{"formula": "triclinic C14H12N2S4", "sg": "P-1", "xc": "DFT (r2SCAN)", "remark": "doubtful: it includes the strain energy of another functional's geometry", "formation energy [eV per atom]": 0.00}
{"formula": "Ga2Al4N5As", "sg": "P3m1", "xc": "r2SCAN+rVV10", "calculated band gap [eV]": 0.00}
{"formula": "tetragonal GaAuPd2", "sg": "P4_2/mmc", "xc": "DFT (r2SCAN)", "volume [Å³ per atom]": 15.5}
{"formula": "Mg3SeTe2", "sg": "I-4m2", "xc": "PET-MAD-S 1.6 (machine-learned potential)", "volume [Å³ per atom]": 31.1}
{"formula": "In3LaAs2", "sg": "P-3m1", "xc": "r2SCAN+D3(BJ)", "volume [Å³ per atom]": 24.4}
{"formula": "MgAg2TeSe4", "sg": "Imma", "case": "Imma order with 46% unlike pairs", "xc": "SCAN+rVV10", "calculated band gap [eV]": 0.00}
{"formula": "Mg3Cu3P4", "sg": "P-43m", "xc": "DFT-PBEsol", "density of states within about 0.2 eV of the Fermi level [states/eV per atom]": 0.474}
{"formula": "tetragonal PtIrRh6", "sg": "P4/mmm", "xc": "DFT-PBEsol", "formation energy [eV per atom]": -0.02}